DFT results

1. beta-silver metavanadate (Cm): r2SCAN meta-GGA NN V–O separation 1.66 Å, NN Ag–O separation 2.24 Å
2. half-Heusler ZrIrAs, at 300 K: r2SCAN meta-GGA upper cut-off frequency enclosing 50% of the integrated spectral thermal conductivity κ(ω) for 100 nm grains 90 cm-1, upper cut-off frequency enclosing 90% of the integrated spectral thermal conductivity κ(ω) for 100 nm grains 169 cm-1
3. SrGaSn (P63/mmc), CB electrons: r²SCAN with spin–orbit coupling (remark: The undoped crystal's own electrons and holes change the coefficient by 10 μV/K or more up to 10²¹ per cm³ at 300 K, up to 10²¹ at 600 K and up to 10²¹ at 900 K, and the second set's often at heavier doping and lower temperature too. Those values hang on the overlap, and on giving electrons and holes the same relaxation time. r2SCAN can close a real gap. HSE06 gives these bands no gap) max. power factor/τ (T = 300 K) 3.0 ×10¹⁰ W/(m K² s), max. power factor/τ (T = 600 K) 11 ×10¹⁰ W/(m K² s), max. power factor/τ (T = 900 K) 19 ×10¹⁰ W/(m K² s)
4. Cs2V4O9 (P42/m), at 300 K: r²SCAN+U lattice thermal conductivity (κl) along [100] 1.8 W/(m K), κL,b 1.8 W/(m K), lattice thermal conductivity along the c axis 0.67 W/(m K)